{"formula": "single O_Ru defect in the first atomic layer of Al/Ru-terminated RuAl(110)", "case": "O relaxes off the site", "xc": "rev-vdW-DF2", "remark": "metastable, as the impurity lies lower away from the site", "O height above the topmost atoms of the clean surface [angstrom]": 0.58, "distance of O from the ideal lattice position [angstrom]": 1.54, "nearest-neighbor O–Al distance [angstrom]": 1.87, "nearest-neighbor O–Ru distance [angstrom]": 2.10, "partial charge on O from Bader analysis [e]": -1.47, "maximal displacement magnitude among host atoms [angstrom]": 0.46}